First-principles data

crystal & space group & method & ΔE$_{f}$ [eV atom⁻¹] \\
\hline
InAlPSb & Pmmm & PET-OMAD-S (machine-learned potential) & 0.26 \\